First-principles data

Task: estimate the optB88-vdW//rev-vdW-DF2 result for CN on Si-terminated t-MoSi2(112) (periodic surface cell of 1.24 square nanometres) (remark: not checked against measurements; the surface itself rearranges; at best metastable in rev-vdW-DF2; may be far too high, as forms that rebuild the surface were set aside).
Answer: adlayer formation energy per adsorbate at 14.5 nm⁻², from CH4(g), NH3(g) and H2(g) 2.69 eV

Task: estimate the RPBE result for silver at the coincidence-lattice interface of copper (111) with the (0001) face of β-phase Si3N4 (0.50 nm² of interface per solute atom, surface cell ratio 9:1, relative rotation 0°, residual Si3N4 strain -0.3% / -0.3%) (remark: the same calculation in r2SCAN missed its lab check; an idealized interface, with no sites tried inside the Si3N4; the conductor would break within itself first; the fracture surfaces are metastable; includes a transfer of charge that parted faces wouldn't have).
Answer: free-surface minus interface segregation energy per solute atom (Rice-Wang, negative = embrittling), with the solute on the Si3N4 fracture surface 0.37 eV

Q: What does PBEsol ΔSCF on r2SCAN+rVV10 geometries give for a surface O atom (bonded to Si, and to Hf of the adsorbate; 0.1 Å above the adsorbate-free surface's top heavy atom) beside the adsorbed product of the step O-H* + HfCp2Me2 → O-Hf(C5H5)2Me* + CH4 on α-cristobalite SiO2(101) slab with single (Q3) silanols at a coverage of 4.9 nm⁻² (θ = 0.61 nm⁻²) (remark: its lab check passed, but had no case like this; the product may have lower forms)?
A: The O 1s binding energy (referenced to the vacuum level of the adsorbate-free surface, calibrated to one measured line) is 536.62 eV and the binding energy offset of the oxygen 1s photoemission peak from the substrate's own peak is -1.32 eV.

Q: What does r2SCAN+rVV10 give for wurtzite ZnO with S on 4.17% of the anion sites (stress-free, Zn48O46S2 cell)?
A: The Zn effective coordination number is 3.9, the mean Zn bond length is 1.974 Å, the O effective coordination number is 4.0, the mean O bond length is 1.970 Å, the S effective coordination number is 4.1 and the mean S bond length is 2.269 Å.

Q: What does r2SCAN ΔSCF on r2SCAN+rVV10 geometries give for a C atom (bonded to 3 C and N) of intact adsorbed tBuNH2 on CoSi2(111) (bare, Si-Co-Si termination) (θ = 0.91 nm⁻²) (remark: its lab check passed, but had no case like this)?
A: The C 1s XPS peak position on a Fermi-referenced binding-energy scale calibrated with one measured line is 286.59 eV.

Task: estimate the harmonic transition-state theory on optB88-vdW//rev-vdW-DF2 result for the reaction Ru(EtCp)(dmpd)* → Ru(cyclo[C(CHCH3)CHCHCHCH])(dmpd)* + H* on Ru(10-11) (dmpd: 2,4-dimethylpentadienyl) (remark: the same calculation in rev-vdW-DF2 missed its lab check on barriers; close to its periodic image, so may depend on the cell's size).
Answer: log10 of the backward rate constant in site⁻¹ s⁻¹ at 300 °C and unit coverages -16.3

Task: estimate the scalar-relativistic Hartree-Fock result for a two-atom system of uncharged Rb and Pd in free space (zero of energy at infinitely separated atoms, lowest electronic state obtained) (remark: not checked against measurements).
Answer: pair interaction energy at an interatomic distance of 0.7 Å 845.9 eV, pair interaction energy at an interatomic distance of 0.8 Å 520.2 eV, pair interaction energy at an interatomic distance of 0.9 Å 317.2 eV, pair interaction energy at an interatomic distance of 1 Å 194.7 eV, pair interaction energy at an interatomic distance of 1.1 Å 121.8 eV and pair interaction energy at an interatomic distance of 1.2 Å 77.64 eV

Q: What does ωB97M-V//ωB97X-D3(BJ) give for the gas-phase dissociation TeH(SiH3) → Te(SiH3) + H (remark: not checked against measurements)?
A: The bond dissociation energy D_0 is 2.68 eV.

Q: What does HSE06 (partly with r2SCAN force constants) + T-matrix give for Ca at a substitutional site (Ca_Ge) in diamond-cubic Ge in Fd-3m, #227 (q = -2, off-site relaxation to a geometry resembling Ca_i + neighboring vacancy) (remark: not checked against measurements; from a small supercell, whose images affect the defect strongly)?
A: The resonance frequency for phonon scattering is 1.5 THz.

Task: estimate the HSE06 on r2SCAN geometries result for slip by 1/2[1-10] on the (111) plane in GaSb in F-43m, #216 (shuffle plane, 2% in-plane biaxial tension) (remark: not checked against measurements; the cell has little or no gap).
Answer: γus (normal and lateral relaxation) 1044 mJ/m²

Q: What does r2SCAN+rVV10 give for HfCl4 adsorbed on a full inhibitor layer of aniline (bound by aniline → C6H6N* + ½ H2; 4.3 per nm²), less one molecule per cell, on bare NiAl(110) (0.92 nm² cell) (remark: not checked against measurements)?
A: The adsorption energy for molecular (undissociated) adsorption, negative if favorable is -0.64 eV.

Task: estimate the LAK + Boltzmann transport with a constant mean free path result for 3R-Ta2CS2 in R-3m, #166 (after r2SCAN structural relaxation) (remark: the same calculation in r2SCAN missed its lab check; without dispersion, so weakly bound layers or chains may lie too far apart; so anisotropic that a polycrystal's value can lie far from the mean; numerically unsure, as it hardly conducts in one direction).
Answer: apparent carrier density 1/(e·abs(⟨RH⟩)) at 295 K 1.69 ×10²² cm⁻³